Simulation summary

## Be ZIF with Cl at position 2 and F at 4 and 5
Our DFT code (PBE-D4) results
bulk modulus B (isotropic strain): 16.0 GPa
zero-frequency dielectric constant: 2.26
mass per unit volume: 1.47 g/cm^3

## Al2 Sr1 Te4 (I422, tetragonal), (100) face
r2SCAN+rVV10 results
ionization energy: 5.8 eV

## F1 Hf1 N1 (R3̄m, rhombohedral), (0001) face
DFT (r2SCAN) results
surface formation energy: 0.5 J/m2

## TON-type SiGeO4 with 1 CF2 bridges
Our DFT code (PBE-D3) results
index of refraction (n): 1.540
zero-frequency dielectric constant: 4.28
mass per unit volume: 2.66 g/cm^3

## ordered CsI₀.₅Cl₀.₅ (I4/mmm, tetragonal)
r2SCAN+rVV10 results
magnetic moment: 0.0 Bohr magnetons per atom

## GaAs with 25% AlAs, doped with 10^16.1 cm⁻³ Cd, grown at 875 °C with anion share 0.5
VASP (PBEsol with hybrid band edges) results
base-10 logarithm of the hole concentration per cm³: 16.09
supersaturation of the dopant: -0.970 eV

## α-HfNI
rev-vdW-DF2 results
crystallographic density D_x: 7.41 g/cm^3
energy above the convex hull of competing phases: -107 meV/atom

## Na4 O4 Ti1 (P1̄, triclinic)
hybrid DFT (HSE06) results
calculated minimum vertical gap between the valence and conduction bands: 5.01 eV